{"formula": "β-Ga2O3 (001) surface", "sg": "C2/m", "case": "5.7 Å thick layer", "xc": "PBE", "CBM depth below vacuum [eV]": 5.47, "lab value": "Ga2O3 (C2/m): electron affinity 4 eV (approximate)"}
{"formula": "low quartz (SiO2)", "case": "(0001) surface plane, 16.4 Å thick layer", "xc": "PBEsol", "CBM depth below vacuum [eV]": 4.56, "lab value": "SiO2 (amorphous): electron affinity 0.9 eV (298 K)"}
{"formula": "VF4", "case": "2D sheet", "xc": "HSE06", "CBM depth below vacuum [eV]": 6.38}
{"formula": "GaP (110) surface", "case": "15.4 Å thick layer", "xc": "HSE06@PBE", "CBM depth below vacuum [eV]": 3.99, "lab value": "electron affinity 3.45 eV (single crystal, (110) face, cleaved surface, approximate preliminary value, photoemission)"}